Calculations on Ir3NbV2 (P4/mmm, No. 123) with DFT (r2SCAN) yield a frequency of the lowest Γ-point optical mode (negative values denote imaginary frequencies) of 72.37 1/cm.

With DFT (r2SCAN), we obtain for HfZrAg8 (C2/m) a frequency of the lowest Γ-point optical mode (negative values denote imaginary frequencies) of 54.19 1/cm.